Computed values

FrBiF6 (R-3) / SOGGA (remark: without LO-TO splitting) / top zone-centre optical mode 531 cm⁻¹
ordered In$_{0.4}$Al$_{0.6}$P$_{0.8}$Sb$_{0.2}$ (R3m) / GFN1-xTB (tight binding) / mean atomic volume 23.7 Å³ per atom
HgCaSe$_2$ (R$\bar{3}$m) / DFT-r2SCAN / E$_{form}$ -1.12 eV per atom
ordered Cd$_{0.25}$Zn$_{0.75}$S$_{0.25}$Te$_{0.75}$ (Amm2) / LDA+U / mean atomic volume 26.0 Å³ per atom
SrMgTaPt2 (I-4m2) / DFT (LDA) / near-Fermi-level density of states (DOS, window half-width ≈ 0.2 eV) 1.016 states/eV per atom
ordered TiPtS$_3$Te$_{0.5}$Se$_{0.5}$ (Cm) / HSE06+D3(BJ) / mean atomic volume 19.0 Å³ per atom
Al$_7$P$_4$Sb$_3$ (R3) / DFT-PBEsol / average high-frequency dielectric constant 10.27 / direction-averaged n(0) 3.205
SrNi2Ge2 (I4/mmm) / DFT-HSE06 / near-Fermi-level density of states (DOS, window half-width ≈ 0.2 eV) 0.429 states/eV per atom
Pd$_5$AgV$_2$ (I4/mmm), with the lattice vectors of V$_2$NiPd$_5$ / DFT-r2SCAN / magnetization M 0.44 Bohr magnetons per atom
ScTe (P63/mmc), -0.8% biaxial strain in the (0001) plane / PET-OMat-S (machine-learned potential) (remark: without LO-TO splitting) / top zone-centre optical mode 213 cm⁻¹
Sr$_8$N$_4$Se (F$\bar{4}$3m) / r²SCAN+D3(BJ)-ATM (remark: doubtful) / electron effective mass 1.19 mₑ
ordered Ba$_{0.5}$Sr$_{0.5}$SnN$_2$ (I$\bar{4}$), uniaxial [110] strain of +0.5% / DFT-PBEsol (remark: without LO-TO splitting) / top zone-centre optical mode 654 cm⁻¹